We ran optB88-vdW//rev-vdW-DF2 on the reaction Ru(EtCp)(dmpd)* → Ru(dmpd)* + (EtCp)* on Ru(10-15) precovered with 5.9 NH per nm² (1.69 nm² cell, dmpd: 2,4-dimethylpentadienyl) (remark: the same calculation in rev-vdW-DF2 missed its lab check on clean surfaces' barriers; the barrier may be far too high, as the path may not begin at the reactant's lowest pose; the saddle has no imaginary mode on a rigid slab; the layer rearranges into a higher form than its reference, and a lower one may exist; the search may have missed a lower arrangement of the layer; the clean surface's value is doubtful; it binds differently on the clean surface) and found that its energy of the transition state less that on the clean surface, both relative to the gas is 2.43 eV.
We ran r²SCAN on one impact of a neutral 5 eV Cl atom on Si(100)-(2×1), with one Br on each dimer atom (incident along the normal, aimed at a point 0.1 Å from the highest Si atom, on a line that passes 0.77 Å from Br 2.1 Å above the top and 0.10 Å from Si at the top, slab at 0 K, at the moment of the greatest force on the projectile) (remark: not checked against measurements; one trajectory, not a mean) and found that its potential energy (relative to the slab at rest and the projectile far away) is 2.95 eV.
When an O vacancy near the interface of orthorhombic HfO2(100) on amorphous SiO2 (0.4 Å into the orthorhombic HfO2 from interface 2, at a site bonded to 2 Hf) is calculated with HSE06 (remark: one site in one model; this method missed its lab check), the isotropic Hf-177 hyperfine coupling of the atom with the most spin (charge state +1) is 259.7 MHz.
We ran harmonic transition-state theory on RPBE//rev-vdW-DF2 on the reaction SiBr2Cl* → SiBr2* + Cl* on Si-terminated HfSi(210) (axes b < c < a) and found that its log10 of the forward rate constant in s⁻¹ (200 °C) is 11.0, its log10 of the forward rate constant in s⁻¹ (300 °C) is 11.3, its log10 of the forward rate constant in s⁻¹ (400 °C) is 11.5 and its log10 of the backward rate constant in s⁻¹ (300 °C, per site at unit coverages) is 8.1.
We ran r²SCAN on cleavage on the (01-12) plane of Y [P63/mmc] (cut between atomic planes 1.42 Å apart) (remark: a lower, probably false magnetic state was set aside) and found that its density of broken bonds is 31.7 per nm² and its longitudinal elastic stiffness along the plane's normal is 71 GPa.
When dissociation of adsorbed CH2C(CH)CH2 into CH2C(C)CH2* and H* on Al-terminated Ni2Al3(10-11) is calculated with r2SCAN+rVV10//rev-vdW-DF2 (remark: the same calculation in rev-vdW-DF2 missed its lab check), the activation barrier from the adsorbed reactant is 1.74 eV.
We ran HSE06 + transition-state theory with r2SCAN prefactors on interstitial H in amorphous In-Ga-Zn oxide (In:Ga:Zn = 2:3:1) (174-atom sample no. 3) (remark: a learned potential made the glass; the activation energy is too high, to judge by measurements) and found that its log10 of the defect's diffusivity in cm²/s (at 100 °C, Fermi level at the conduction band minimum, with trapping at charge -1) is -16.4.
When (111) cleavage through a layer of substitutional Ga on Ir sites in Ir [Fm-3m, cubic] (3.91 Ga per nm² or 1 per 4 primitive cells of the plane, neutral cell, cut between atomic planes 2.22 Å apart) is calculated with PBEsol on rescaled r2SCAN geometries (remark: the same calculation in r2SCAN missed its lab check), the change in the relaxed work of separation per Ga atom (its segregation energy from the crystal to the new surface, negative if it embrittles) is -0.62 eV and the relative change in the relaxed work of separation (from the pure crystal's) is -7.4 %.
When Si–H bond cleavage by water, assisted by aqueous H3PO4, in Si(SiH3)F2-H (a cluster model of Si) (3 further explicit waters, etchant at 1 mol/L, associative path) is calculated with ωB97M-V/SMD//B3LYP-D4 (remark: this method missed its lab check), the Gibbs energy of the reactant complex relative to the separated reactants (25 °C) is 14.6 kJ/mol, the Gibbs energy of the first transition state relative to the separated reactants (Si-O forms and H transfer, 25 °C) is 57.9 kJ/mol, the Gibbs energy of the intermediate relative to the separated reactants (adduct, 25 °C) is 35.9 kJ/mol, the Gibbs energy of the second transition state relative to the separated reactants (Si-H breaks and H transfer, 25 °C) is 72.0 kJ/mol and the Gibbs energy of the product complex relative to the separated reactants (25 °C) is -72.9 kJ/mol.
When Br diffusing interstitially in TiAlN2 [I4_1/amd, tetragonal] (at rest Br takes a site of N and pushes that atom out, at the highest saddle for diffusion in three dimensions, Br next to 4 N and 2 Al and 2 Ti, host Al displaced off the lattice sites) is calculated with r²SCAN, the shortest Br-N distance is 2.06 Å, the shortest Br-Al distance is 2.12 Å, the shortest Br-Ti distance is 2.24 Å, the distance of Br from the nearest ideal Al site (a vacated one) is 1.29 Å and the length of Br's hop is 1.39 Å.
When the band of the antisymmetric Si-N stretch of N bonded to Hf and three Si (the higher in wavenumber of 2 such; 2 modes per cell) at the reacting site after the step N-H* + HfCl4 → N-HfCl3* + HCl on amorphous Si3N4 surface terminated with 4.3 NH2 and 4.3 NH groups per nm² (1.2 nm² cell) is calculated with PBEsol (remark: not checked against measurements; one small patch, and a learned potential made the glass; the product may have lower forms), the infrared intensity (per cell, field normal to the surface) is 16 km/mol.
When the complex formed by Mg substituting for Si and a H interstitial defect (Mg_Si–H_i) in α-quartz SiO2 (in its lowest form at each charge) is calculated with HSE06 (remark: not checked against measurements), the change in formation energy at a hydrostatic volume change of -1.5% (charge -1, Fermi level at the valence band top) is 58 meV, the change in formation energy at a hydrostatic volume change of +1.5% (charge -1, Fermi level at the valence band top) is -59 meV, the change in formation energy at -2% biaxial strain in the (001) plane (charge -1, Fermi level at the valence band top) is 208 meV, the change in formation energy at +2% biaxial strain in the (001) plane (charge -1, Fermi level at the valence band top) is -222 meV, the change in formation energy at -1% strain under uniaxial stress along [100] in the most favourable orientation (charge -1, Fermi level at the valence band top) is 6 meV and the change in formation energy at +1% strain under uniaxial stress along [100] in the most favourable orientation (charge -1, Fermi level at the valence band top) is -90 meV.
When MoF6 adsorbed on the Si-terminated (110) face of Mo3Si after preadsorption of 5.9 CH3 species per nm² (1.35 nm² cell) is calculated with r2SCAN+rVV10//rev-vdW-DF2 (remark: the same calculation in rev-vdW-DF2 missed its lab check on clean surfaces; the layer rearranges into a higher form than its reference, and a lower one may exist), the adsorption energy (negative if bound) is -2.47 eV and the change in adsorption energy from the clean surface (positive if weaker) is 0.12 eV.
When the product complex of the gas-phase ligand exchange SiH(N(CH3)2)3 + Al(CH3)3 → SiH(CH3)(N(CH3)2)2 + Al(N(CH3)2)(CH3)2 (singlet) is calculated with ωB97X-D3(BJ), the Al-N distance (bond that the reaction forms) is 1.83 Å and the Al-N Mayer bond order (bond that the reaction forms) is 0.97.
We ran G0W0@ωB97X-D3(BJ)//ωB97X-D3(BJ) on gaseous NiF(dmap) (name: (1-dimethylamino-2-propoxo)fluoronickel) (remark: not checked against measurements) and found that its binding energy of occupied level 7 (counted from the highest, with levels of like energy grouped) is 10.5 eV, its binding energy of occupied level 8 (counted from the highest, with levels of like energy grouped) is 10.8 eV, its binding energy of occupied level 9 (counted from the highest, with levels of like energy grouped) is 11.3 eV, its binding energy of occupied level 10 (counted from the highest, with levels of like energy grouped) is 11.8 eV, its binding energy of occupied level 11 (counted from the highest, with levels of like energy grouped) is 12.0 eV and its binding energy of occupied level 12 (counted from the highest, with levels of like energy grouped) is 12.4 eV.
When the gas-phase reaction SiHCl3 + PH3 → PH2SiHCl2 + HCl is calculated with PBE0-D3(BJ)//ωB97X-D3(BJ), the reaction enthalpy at 298 K is 63.9 kJ/mol.